Computed values

1. GdCoAgB2 in I-4m2, at 8 GPa: DFT (PBEsol) electronic DOS in a window of about ±0.2 eV centered on the Fermi energy 0.735 states/eV per atom, spin polarization P close to the Fermi level -8.88 %, largest local spin magnetic moment μ_spin 6.811 μB
2. NaCl-type zirconium monoboride: DFT-LDA electronic DOS in a window of about ±0.2 eV centered on the Fermi energy 0.566 states/eV per atom, average vF 6.551 10⁵ m/s
3. orthorhombic CoNiB2 in Pmn2_1, no. 31: DFT (PBEsol) electronic DOS in a window of about ±0.2 eV centered on the Fermi energy 0.456 states/eV per atom
4. orthorhombic Mo5Nb in Cmmm, no. 65: DFT (PBE) electronic DOS in a window of about ±0.2 eV centered on the Fermi energy 0.525 states/eV per atom